According to RPBE//r2SCAN+rVV10, the etch step (*Si)Si(OH)3 + HCl(g) → *SiH + SiCl(OH)3(g) (HCl breaking the last Si-Si back bond) on Si(111) with a single hydrogen atom chemisorbed on each first-layer silicon atom (1.15 nm² supercell) (remark: not checked against measurements) has an adsorption energy before reaction (negative if bound) of -0.07 eV, a reaction energy (from the separated reactants to the separated products) of -1.04 eV, a reaction energy (from the separated reactants to the adsorbed products, before desorption) of -0.91 eV and a desorption energy of the gaseous product of -0.13 eV.